Computed values

RuCo2Ni2 [C2/m, #12], (001) face, 10.6-Å-thick slab by HSE06 (remark: doubtful: it includes the strain energy of another functional's geometry) → E_surf 2.02 J/m^2
Ba2PtPd [P21/m], (010) surface, 6.9 Å film by LDA (remark: doubtful: it includes the strain energy of another functional's geometry) → E_surf 0.75 J/m^2
Ir2NiO6 [P4_2/mnm, #136], (100) face, 4.4-Å-thick slab by LDA (remark: doubtful: it includes the strain energy of another functional's geometry) → E_surf 2.29 J/m^2
Zr4AlAs [P4/mcc, #124], (101) face, 4.2-Å-thick slab by PBEsol → E_surf 1.82 J/m^2
Ta5Mo4Ni [P4/mmm, #123], (110) face, 9.0-Å-thick slab by HSE06 (remark: doubtful: it includes the strain energy of another functional's geometry) → E_surf 2.82 J/m^2
VPt3 [P21/m], (100) surface, 9.4 Å film by MACE-MPA-0 (machine-learned potential) → E_surf 1.87 J/m^2
Ir2Ni [Pnma, #62], (001) face, 3.9-Å-thick slab by r2SCAN → E_surf 2.40 J/m^2
Co6BSn2 [Fm-3m, #225], (111) face, 12.9-Å-thick slab by r2SCAN (remark: doubtful) → E_surf 1.22 J/m^2
FeCo3Ge [Cmcm, #63], (001) face, 5.9-Å-thick slab by r2SCAN+rVV10 (remark: doubtful: it includes the strain energy of another functional's geometry) → E_surf 2.32 J/m^2
La2Y3 [R-3m, #166], (11-20) face, 7.2-Å-thick slab by PET-OMAD-S (machine-learned potential) → E_surf 0.80 J/m^2
GaBAs2 [P3m1, #156], (11-20) face, 3.7-Å-thick slab by HSE06 → E_surf 0.37 J/m^2
MgHgSe2 [I-42d, #122], (110) face, 8.5-Å-thick slab by SevenNet-0 (machine-learned potential) → E_surf 0.26 J/m^2
Mo2Cr [P-3m1, #164], (0001) face, 5.3-Å-thick slab by PBEsol → E_surf 3.19 J/m^2
LaNiSb [P6_3/mmc, #194], (11-20) face, 10.9-Å-thick slab by PBEsol → E_surf 1.24 J/m^2
HfGe2 [Cmcm], (100) surface, 9.5 Å film by PBEsol (remark: doubtful: the cell's symmetry or starting geometry may have kept it from a lower structure) → E_surf 1.79 J/m^2
YMnPdSi2 [I-4m2], (100) surface, 6.0 Å film by PET-OMat-S (machine-learned potential) → E_surf 1.57 J/m^2
RuCo2Cu [I-4m2, #119], (100) face, 5.3-Å-thick slab by r2SCAN → E_surf 2.38 J/m^2
Fe2Co [P-3m1, #164], (10-10) face, 6.9-Å-thick slab by PBEsol → E_surf 3.03 J/m^2
Lu3Ru2Ge3 [Cmcm, #63], (010) face, 10.5-Å-thick slab by r2SCAN → E_surf 1.18 J/m^2
Ti3MoPt [Cmcm, #63], (001) face, 8.8-Å-thick slab by SevenNet-0 (machine-learned potential) → E_surf 1.78 J/m^2
In4GaTe5 [Immm], (010) surface, 12.3 Å film by HSE06 (remark: doubtful: it includes the strain energy of another functional's geometry) → E_surf 0.14 J/m^2
La2Ni2Ga [P4/mbm, #127], (100) face, 3.6-Å-thick slab by PBEsol → E_surf 1.13 J/m^2
Sc2Au6In [C2/m, #12], (100) face, 8.7-Å-thick slab by MACE-MPA-0 (machine-learned potential) → E_surf 1.09 J/m^2
LaSb2 [P4/nmm, #129], (100) face, 9.0-Å-thick slab by N12 → E_surf 0.57 J/m^2
Rb2ZrCl4Br2 [I4/m], (101) surface, 17.9 Å film by HSE12 (remark: doubtful: it includes the strain energy of another functional's geometry) → E_surf 0.05 J/m^2
Pd2AsTe [P-6m2, #187], (11-20) face, 6.0-Å-thick slab by HSEsol (remark: doubtful: it includes the strain energy of another functional's geometry) → E_surf 0.64 J/m^2
HfZr2S6 [P-3m1, #164], (11-20) face, 4.7-Å-thick slab by PBEsol → E_surf 0.10 J/m^2
BaBF5 [Pmn2_1, #31], (100) face, 5.0-Å-thick slab by r2SCAN+SOC (remark: doubtful: it includes the strain energy of another functional's geometry) → E_surf 0.28 J/m^2
NiBi2O6 [P42/mnm], (001) surface, 9.8 Å film by PBEsol → E_surf 1.04 J/m^2
Hf2Al [I4/mcm, #140], (100) face, 13.5-Å-thick slab by BLYP (remark: doubtful: it includes the strain energy of another functional's geometry) → E_surf 1.65 J/m^2
MnIr2Al3 [P4/mmm, #123], (101) face, 11.2-Å-thick slab by mBEEF (remark: doubtful: it includes the strain energy of another functional's geometry) → E_surf 2.52 J/m^2
orthorhombic AgInSe2, (010) face, 4.3-Å-thick slab by r2SCAN → E_surf 0.32 J/m^2